1. Y-Pt compound Y2Pt in Pnma, No. 62: r2SCAN shear modulus 24 GPa, Young's modulus 66 GPa
2. thallium scandium thorium fluoride TlScThF8 in Amm2, No. 38: r2SCAN+rVV10 net moment 0.0 μB per atom
3. copper antimonide CuSb2 in Pa-3, No. 205: r2SCAN energy of formation 0.1 eV per atom
4. MgNi3O4 in Pm-3m: r2SCAN net moment 0.0 μB per atom
5. zinc beryllium selenide ZnBe3Se4 in I-42m, No. 121: HSE06 calculated band gap 3.5 eV
6. BaAl4 in I4/mmm: r2SCAN+rVV10 volume 23 Å³ per atom
7. cubic CaSiO3 perovskite: r2SCAN calculated least direct gap 5.97 eV
8. ordered Ga0.5Al0.5GeTe in P21/m, No. 11: r2SCAN net moment 0.0 μB per atom